When Au2CoIn (Pmmm) is calculated with DFT (PBEsol), the Young's modulus E in the Hill approximation is 125.9 GPa, the highest Γ-point phonon frequency of the simulation cell is 180.1 cm-1, the VRH Poisson's ratio is 0.358, the isotropic aggregate VP is 3.766 km/s, the polycrystalline transverse sound velocity is 1.773 km/s and the θD from elastic constants is 235.9 K. When C2N2Te (Cmce) is calculated with r²SCAN+D4, the calculated energy band gap is 3.38 eV. When AgCoInSb (P2/m) is calculated with r2SCAN meta-GGA, the atomic volume is 19.7 Å3/atom. When SrCaMg2Ag4 (Pmm2) (+2.4% biaxial strain in the (010) plane) is calculated with HSE06 hybrid DFT, the calculated energy band gap is 0.00 eV.